DFT results

Within rev-vdW-DF2 on r2SCAN+rVV10 geometries, one Li atom adsorbed on 2% biaxially tensile-strained free-standing pristine monolayer 1H-MoS2 (remark: the same calculation in r2SCAN+rVV10 missed its lab check) is found to have an E_ads at the most favorable site, referenced to the isolated atom, positive for binding of 2.03 eV.
Within r2SCAN+rVV10, lone manganese atom on a free-standing one-layer 1T-ZrS2 membrane with two S vacancies, one in each face and as near each other as possible (remark: this method missed its lab check; includes a lasting relaxation of the sheet; the empty opening is metastable) is found to have an E_ads at the most favorable site, referenced to the isolated atom, positive for binding of 2.93 eV, a ΔETS for atom permeation, referenced to the gas-phase atom of -1.28 eV, a most favourable site energy per Mn atom relative to bulk Mn of 0.53 eV, a formation energy of the pass-through transition state, referenced to bulk Mn of 2.18 eV, an energy at the global minimum site vs. adatom on the pristine sheet of -0.12 eV and a transition-state energy of through-layer migration, adatom on the pristine layer as reference of 1.53 eV.
Within HSE06+rVV10 on r2SCAN+rVV10 geometries, Li single atom on free-standing 1L h-BN with a four-atom vacancy cluster (one N plus three neighbours) terminated by 6 H, one per rim atom (remark: the same calculation in r2SCAN+rVV10 missed its lab check) is found to have an E_ads at the most favorable site, referenced to the isolated atom, positive for binding of 0.29 eV, a ΔETS for atom permeation, referenced to the gas-phase atom of 0.28 eV, an energy at the global minimum site vs. adatom on the pristine sheet of -0.15 eV and a transition-state energy of through-layer migration, adatom on the pristine layer as reference of 0.41 eV.
one Na atom on free-standing pristine monolayer 1H-MoTe2 was studied in r2SCAN+rVV10 (remark: this method missed its lab check), where its E_ads at the most favorable site, referenced to the isolated atom, positive for binding equals 1.11 eV, its ΔETS for atom permeation, referenced to the gas-phase atom equals 2.39 eV, its most favourable site energy per Na atom relative to bulk Na equals 0.02 eV and its formation energy of the pass-through transition state, referenced to bulk Na equals 3.52 eV.